First-principles data

zinc blende SiGe was studied in WC, where its calculated band gap equals 0.47 eV. In experiments on Si0.5Ge0.5 (alloy, amorphous), the optical gap is 1.45 eV (film, hydrogenated a-Si,Ge:H, about 50 at.% Ge, glow discharge, Tauc plot).